Computed values

formula & symmetry & theory & result \\
\hline
KPb$_{2}$Se$_{2}$Br & I4/mmm & r2SCAN & highest hole effective mass in any crystal direction 2.52 m₀; energy separation to the next band at the valence band maximum 0.57 eV; minimum CB to CB+1 separation ΔE$_{min}$ around the CBM 0.13 eV; smallest separation ΔE$_{min}$ to the next band for near-edge hole states 0.21 eV; larger of mean m$_{e}$* and mean m$_{h}$* at the r²SCAN level 0.24 m₀ \\
Hg7As6O18 & R32 & r2SCAN & highest hole effective mass in any crystal direction 34.41 m₀; energy separation to the next band at the valence band maximum 1.67 eV; minimum CB to CB+1 separation ΔE$_{min}$ around the CBM 1.84 eV; smallest separation ΔE$_{min}$ to the next band for near-edge hole states 1.45 eV; splitting between the spin-up and spin-down conduction band minima 0.00 eV; splitting between the spin-up and spin-down valence band maxima 0.00 eV \\